| Formula | Case | Theory | Remark | Result |
|---|---|---|---|---|
| WS2 | S PKA, 2H polytype, bonded to 3 W, 150-atom cell at 0 K, at r2SCAN+rVV10's lattice, kicked about 3° off the line of one of its bonds, towards that neighbour, 3° from pointing at a bonded neighbour, 47° from the c axis, on a line that passes 0.1 Å from the W atom 2.4 Å ahead, one trajectory after a recoil of 17.2 eV | PBEsol on r2SCAN geometries | not checked against measurements | energy stored in the relaxed damage 6.10 eV |
| amorphous Al2O3 with 7.2 OH per 100 Å² of surface | reaction OH* + imidazole → N2C3H3* + H2O, A = 1.11 nm² per cell | r2SCAN+rVV10 | one patch of a glass that a learned potential made; other bonds change too; the slab has a lower form | Bader charge of the reacting O atom at the transition state -1.30 e; Bader charge of the reacting N atom at the transition state -1.40 e; Bader charge of the reacting H atom at the transition state 0.60 e |